Simulation summary

DFT (r2SCAN) run on CuAu-type InGaAs2, sulfur dopant on an arsenic site next to a zinc dopant on a gallium site (S(As)–Zn(Ga)), In and Ga in alternate (001) planes (the real alloy is mostly random), charge 0, Cs symmetry finished: bond length S-Ga (at the defect, 64-site cell, one k-point) = 2.464 Å, net spin moment = 0 μB